Calculated properties

| compound | case | theory | remark | result |
|---|---|---|---|---|
| adsorbate-free Co(0001) | Co atom (in C10H8Co; bonded to 10 C, and to Co of the surface) of reacted CoCp2 (split into C10H8Co (on Co) and 2 × H (on Co)), at a coverage of 1.19/nm² | RPBE ΔSCF on r2SCAN+rVV10 geometries | not checked against measurements; other products may be lower; less sure for a transition metal in a compound | core-level Co 2p3/2 binding-energy shift (relative to Co bonded to 7 C in gaseous CoCp(CO)2, after adding the adsorbate-free surface's work function) -2.07 eV |
| bare CoSi2(111), ending in a Si-Co-Si trilayer | surface Co atom (bonded to 7 Si, and to S of the adsorbate; 0.7 Å below the adsorbate-free surface's top heavy atom) beside reacted COS (split into CO (on Co) and S (on Co and Si)), coverage 0.91 per nm² | RPBE ΔSCF on r2SCAN+rVV10 geometries | its lab check passed, but had no case like this; other products may be lower | Co 2p3/2 CLS relative to the substrate component -0.24 eV |